Computed values

Ta2NbSi6 (C222), (001) surface, 6.6 Å film
functional: SevenNet-0 (machine-learned potential)
γ_surf: 1.65 J m-2

rhombohedral ordered In0.6Al0.4As0.2Sb0.8 (R3m, #160)
functional: PBE+D3(BJ)
remark: doubtful
density of electronic states g(E) within roughly 0.2 eV on either side of the Fermi level: 0.030 states/eV per atom

rhombohedral HfY2B6 (R-3m, #166)
functional: PBE
density of electronic states g(E) within roughly 0.4 eV on either side of the Fermi level: 0.263 states/eV per atom

CaF2-type Al2Pt, (1 1 0) surface plane, 16.8-Å-thick slab
functional: rSCAN
electron work function: 4.65 eV

orthorhombic FeB (Cmcm, #63)
functional: PBEsol
theoretical Eg: 0.00 eV
observed: FeB (Pnma): band gap 0 eV (a metal, no gap)

cubic Sn2Ir (Fm-3m, #225), (1 1 1) surface plane, 7.3-Å-thick slab
functional: LDA
electron work function: 4.51 eV

CuPt-ordered Al0.5Ga0.5As, (11-20) surface plane, 10.0-Å-thick slab
functional: PBE
theoretical min. direct gap: 1.113 eV

trigonal ZrSSe (P3m1, #156)
functional: PBE+D3(BJ)
cell volume per atom: 23.1 Å^3/atom

cubic Ni (Fm-3m, #225), (1 1 0) surface plane, 18.4-Å-thick slab
functional: PBEsol
average nearest-neighbor distance ⟨dNN⟩: 2.413 Å
height difference between the highest and lowest nuclei in the film: 16.95 Å
minimum atomic pair distance r_min: 2.359 Å

ZrTiSi4 (C2/m), (110) surface, 7.0 Å film
functional: PBE
theoretical Eg: 0.00 eV

monoclinic SnSSe (C2/m, #12), ultrathin sheet, layer count 1
functional: LDA
theoretical min. direct gap: 0.970 eV

monoclinic PdCoSi2 (P2_1, #4)
functional: PET-OMat-S (machine-learned potential)
lowest q = 0 optical phonon frequency ν_opt (minus sign if imaginary): 97.24 1/cm

cubic VGe3 (Pm-3n, #223), point defect v_V[0], periodic cell with 32 atoms
functional: PBE
density of electronic states g(E) within roughly 0.4 eV on either side of the Fermi level: 0.667 states/eV per atom
spin polarization around the Fermi energy: -1.54 %
net spin magnetisation per cell: 11.42 μB
largest on-site spin moment: 1.560 μB

rhombohedral FeCo (R-3m, #166), point defect V_Fe[0], periodic cell with 32 atoms
functional: PBE
mean radial displacement of the defect's first coordination shell (positive outward): -0.054 Å
largest displacement of a host atom: 0.065 Å

orthorhombic ordered Zr0.5Ti0.5Si (Pmn2_1, #31), (1 0 0) surface plane, 3.7-Å-thick slab
functional: PBEsol
γ_surf: 2.13 J m-2

cubic ordered AuAl1.25Ga0.75 (P-43m, #215), point defect Ga_Au[0], periodic cell with 24 atoms
functional: r2SCAN+D3(BJ)-ATM
density of electronic states g(E) within roughly 0.4 eV on either side of the Fermi level: 0.273 states/eV per atom